Simulation summary

r²SCAN+rVV10 predicts that Zr(0001) grown on PdSi(111), fit 2 has a work of separation of 3.92 J/m², a shortest distance across of 2.64 Å and a contact potential of -0.440 eV.
r²SCAN+rVV10 gives LuTaO4(010) grown on Na2O(111) a work of separation of 0.398 J/m², a shortest distance across of 2.36 Å and an interface dipole of 0.795 eV.
r²SCAN+rVV10 predicts that Au(111) grown on WC(10-11), fit 2 has a work of separation of 3.44 J/m², a shortest distance across of 2.33 Å and a contact potential of 1.05 eV.
r²SCAN+rVV10 gives I-43d Sc4C3(100) on Pm-3m LaAlO3(100), fit 2 a work of separation of 2.33 J/m², a shortest distance across of 2.10 Å and an interface dipole of 2.19 eV.
r²SCAN+rVV10 gives Pm-3m Ca3BiN(110) on Pmc21 ScAlN2(110) [wurtzite (10-10)] a work of separation of 1.44 J/m², a shortest distance across of 2.38 Å and an interface dipole of -0.0716 eV.
r²SCAN+rVV10 gives Fm-3m LiBr(100) on Cmc21 Rb2S3(110) a work of separation of 0.220 J/m², a shortest distance across of 2.45 Å and an interface dipole of 0.873 eV.
r²SCAN+rVV10 gives a two-layer AlSe slab (remark: this method failed a lab check: work of separation) a work of separation of 0.223 J/m².
r²SCAN+rVV10 predicts that Cu(111) grown on Ti(0001) has a work of separation of 4.11 J/m², a shortest distance across of 2.48 Å and a contact potential of 0.226 eV.